Simulation summary

| Crystal | Symmetry | Case | Theory | Remark | Result |
|---|---|---|---|---|---|
| trigonal In3Ga5Se5S3 | No. 156 | - | HSE06+D3(BJ) | - | computed largest eigenvalue gap in the neighborhood of the Fermi level 1.639 eV; computed highest occupied to lowest unoccupied eigenvalue gap 1.639 eV |
| Mo2VO6 | P42/mnm | (001) surface, 12.5 Å film | r²SCAN | - | average nearest-neighbor distance 1.922 Å |
| monoclinic Pd8Zn2Sb(1 1 0) | No. 12 | 11.6 Å slab | HSE06 | doubtful: it includes the strain energy of another functional's geometry | γ_surf 1.40 J/m2 |
| YHfB4 | P-3m1 | Ti substituting for Hf, 1 in 9 | TM | doubtful: it includes the strain energy of another functional's geometry | energy of substitution 0.33 eV |